Simulation summary

Within HSE06 hybrid DFT, a near-interface C dangling bond with three Si neighbours in SiO2 on the polar 4H-SiC surfaces (0.8 Å into the 4H-SiC from interface 2, the C face, (000-1), of 4H-SiC against SiO2, total charge +1, reaction: C-H + H on an anion → bare C + H2) (remark: one path at one site in one model; this method missed its lab check) is found to have an energy of the initial state relative to the neutral dangling bond alone, H2 in the gas and a hole at the valence edge of 4H-SiC of -3.35 eV, an energy of the transition state relative to the neutral dangling bond alone, H2 in the gas and a hole at the valence edge of 4H-SiC of 0.55 eV and an energy of the final state relative to the neutral dangling bond alone, H2 in the gas and a hole at the valence edge of 4H-SiC of 0.11 eV.